At the PBEsol on HSE06 geometries level, the Cl_O-Ga_Al complex in α-aluminum oxide (charge +2, spin 1/2, about C1 symmetry, nucleus: Ga with 4 O at 1.80 to 2.11 Å and 1 Cl at 2.33 Å, part of the defect, 2.63 Å from the atom with the most spin) (remark: the isotropic part lacks core polarization) shows a gallium-69 contact hyperfine constant of -11.0 MHz and a ⁶⁹Ga anisotropic hyperfine parameter b (A∥ = a + 2b) of 0.71 MHz.
At the HISS level, C at the Si site near the SiO2/polar 4H-SiC interfaces, model no. 3 (site bonded to 3 C + 1 O, 0.8 Å into 4H-SiC from interface 1 on its Si face (0001) against SiO2) (remark: one site in one model; the same calculation in HSE06 missed its lab check) shows a disproportionation energy U_eff for 2 D^q → D^(q+1) + D^(q−1), q = 0 of 2.55 eV and a disproportionation energy U_eff for 2 D^q → D^(q+1) + D^(q−1), q = -1 of 0.70 eV.
At the RPBE//rev-vdW-DF2 level, the reaction Si3H8* → SiH3SiH2SiH2* + H* on Si-terminated Mo3Si(110) precovered with 3.0 CO per nm² (cell cross-section 1.35 nm^2) (remark: it may split as it lands) shows a forward activation barrier from the adsorbed reactant of 0.19 eV.
At the r2SCAN meta-GGA level, an O atom (bonded to 1 In and 2 Zn; 2.53 Å from the defect) at an O vacancy with one H 2.0 Å away (charge -1; as H on metal; the missing O was bonded to 1 In and 3 Zn; the metals nearest to the vacant site are In at 1.6 Å, Zn at 1.9 Å, Zn at 2.1 Å, Zn at 2.6 Å and Zn at 3.3 Å) in amorphous In-Zn oxide (In:Zn = 1:1) (remark: such values missed their lab check; a learned potential made the glass; it may ionize in a larger cell; metals trap two of the electrons, and in HSE06 such forms are almost never as stable as charge +1; the sign means little, as η is near 1) shows a C_Q (e²qQ/h) of ¹⁷O of 4.64 MHz and an EFG asymmetry parameter η of 0.94.
According to rev-vdW-DF2, the band of the Si-O stretch of OH bonded to Si (mixed with the bend of OH bonded to Si; motion of the slab's own bonds; one mode per cell) at the reacting site before the step O-Hf(OMe)3* → O-HfH(OMe)2* + H2C=O (earlier: Hf(OMe)4 monomer binds at O-H and loses OMe as MeOH) on α-cristobalite SiO2(101) with 4.9 single silanols per nm² (1.6 nm² cell) (remark: such values missed their lab check in r2SCAN+rVV10) has a harmonic normal-mode frequency of 975 cm-1.
According to r2SCAN meta-GGA, an O atom (bonded to 1 Ga and 3 Zn at 1.84 to 2.13 Å) in amorphous Ga-Zn oxide (Ga:Zn = 1:1) (defect-free, quenched sample 6) (remark: such values missed their lab check; a learned potential made the glass) has a C_Q (e²qQ/h) of ¹⁷O of -3.09 MHz and an EFG asymmetry parameter η of 0.78.
According to r²SCAN-D4//ωB97X-D3(BJ), the product complex for the gas-phase ligand-exchange reaction InF3 + SiCl(CH3)3 → InClF2 + SiF(CH3)3 (total electron spin 0) (remark: not checked against measurements) has a ΔH_298 with respect to the isolated reactants of -178.9 kJ mol⁻¹.
At the ωB97M-V/SMD//B3LYP-D4 with 12 explicit outer waters and a learned potential's vibrations level, the aqueous conversion of [Co(C7H3NO4)(H2O)3] (octahedral, quartet, ligand bound by 2 carboxyl O and 1 ring N) to [Co(C7H3NO4)(H2O)4] (octahedral, quartet, ligand bound by 1 carboxyl O and 1 ring N) (balanced by liquid water; ligand, in any protonation state: dipicolinate) (remark: not checked against measurements; unsure by about 10 kJ/mol) shows a standard free energy change ΔG° at 25 °C of 10.0 kJ mol⁻¹.
According to HSE06 hybrid DFT, the Li_Zn-Li_Zn complex in wurtzite zinc oxide (global-minimum configuration found for each charge state) (remark: the pair may not be bound; not checked against measurements) has a thermodynamic transition level ε(-1/-2) relative to the valence band maximum at a hydrostatic volumetric strain of -1.5% of 1.043 eV, a thermodynamic transition level ε(-1/-2) relative to the valence band maximum at a hydrostatic volumetric strain of +1.5% of 1.120 eV, a (-1/-2) charge transition level above the VBM at -2% biaxial strain in the (001) plane of 1.030 eV, a (-1/-2) charge transition level above the VBM at +2% biaxial strain in the (001) plane of 1.142 eV, a Fermi level above EV at which the stable charge state changes between -1 and -2, for the lowest-energy defect orientation at -1% strain under uniaxial stress along [100] of 1.060 eV and a Fermi level above EV at which the stable charge state changes between -1 and -2, for the lowest-energy defect orientation at +1% strain under uniaxial stress along [100] of 1.075 eV.
According to HISS, a regular Si–Si bond with a single additional F atom, near the SiO2/Si-strained Si0.75Ge0.25(001) interface (d_int = 1.5 Å (in Si0.75Ge0.25, from interface #1)) (remark: one site in one model; the passivant doesn't stay bonded at the defect; the defect moves or rebonds away from this site; its depth differs with its charge; the same calculation in HSE06 missed its lab check) has an energy of the +1/0 transition level relative to the valence-band edge of Si0.75Ge0.25 of 0.15 eV and an energy of the 0/-1 transition level relative to the valence-band edge of Si0.75Ge0.25 of 0.99 eV.
At the DD-RSH-CAM level, an Ir_Cd center in zinc-blende cadmium telluride in F-43m, No. 216 shows a r_min(Ir–Te), charge state q = +2 of 2.55 angstrom, an off-center displacement of Ir (charge state +2) of 0.05 angstrom, a r_min(Ir–Te), charge state q = 0 of 2.66 angstrom, an off-center displacement of Ir (charge state 0) of 0.06 angstrom, a r_min(Ir–Te), charge state q = -1 of 2.63 angstrom and an off-center displacement of Ir (charge state -1) of 0.24 angstrom.
According to optB88-vdW//rev-vdW-DF2, CH3CH2I(ads) → CH3CHI(ads) + H(ads) on Rh(111) at a CO precoverage of 9.9 nm⁻² (cell cross-section 1.01 nm^2) (remark: the same calculation in rev-vdW-DF2 missed its lab check on clean surfaces' barriers; the layer rearranges into a higher form than its reference, and a lower one may exist; an adsorbed state may be short-lived) has a reverse reaction barrier with respect to separately adsorbed products of 0.41 eV.
According to r2SCAN meta-GGA, Pt diffusion along the [1-100] symmetric tilt boundary with a (11-21) boundary plane in hcp Ru (remark: this method missed its lab check) has a [1-100] diffusion activation energy, migration plus any defect formation of 3.26 eV, a [11-2-6] diffusion activation energy, migration plus any defect formation of 3.26 eV, an activation energy difference relative to bulk diffusion, along the easiest direction of -1.77 eV and a Qgb,min − Q_bulk + E_seg of -1.92 eV.
According to B3LYP-D4/C-PCM, the third transition state in the aqueous cleavage of the Si-Si bond of SiH(SiH3)2-SiH3 (a cluster model of silicon) by F⁻ (2 further explicit waters, etchant at 1 mol/L, associative path; at this point: Si-O forms and H transfer) has a length of the Si–Si bond to the leaving group of 4.302 angstrom, a magnitude of the imaginary wavenumber of 808 cm-1, a r(Si–O, forming) of 2.178 angstrom and an attack angle relative to the bond to the leaving group of 43 degrees.
According to RPBE ΔSCF on r²SCAN+rVV10 geometries, a C atom (bonded to O and Co, and to Ru of the surface; one of 2 alike) of intact adsorbed dicobalt hexacarbonyl tert-butylacetylene on pristine RuAl (110) facet (surface coverage 1.00 nm⁻²) (remark: its lab check passed, but had no case like this; partly dissociated, with a bond stretched by over 18%; at best metastable, as a reacted form is lower) has an EB(C 1s) (EF = 0, calibrated to one experimental line) of 285.18 eV.
According to RPBE on rescaled PBEsol geometries, an A-step kink (close-packed edge, square microfacet) on (111) terraces of copper in Fm-3m, No. 225 (derived from the unreconstructed high-index (15 13 23) face with one kink every 11.4 Å and 8.3 Å wide terraces) (remark: the same calculation in r2SCAN+rVV10 missed its lab check; not converged with the slab's thickness or the k-mesh) has a mean thermal kink spacing x0 (independent-kink estimate, 25 °C) of 13 nm and a mean thermal kink spacing x0 (independent-kink estimate, 200 °C) of 2.5 nm.